Computed values

cassiterite (stannic oxide), zinc-antimony pair ($\mathrm{Zn_{Sn}}$–$\mathrm{Sb_{Sn}}$), charge 0, spin 1/2, about Cs symmetry, nucleus: Sb with 6 O at 1.94 to 2.03 Å, part of the defect, 4.99 Å from the atom with the most spin by HSE06 (remark: the isotropic part lacks core polarization) -> principal ¹²¹Sb hyperfine value (smallest in size) 0.15 MHz, principal ¹²¹Sb hyperfine value (middle in size) 0.20 MHz, principal ¹²¹Sb hyperfine value (largest in size) 0.63 MHz